Calculated properties

1. NaBeP (P6₃/mmc, no. 194): HSE calculated band gap 2.19 eV
2. RbLiHfS₃ (Cmcm, no. 63): HSE calculated band gap 2.51 eV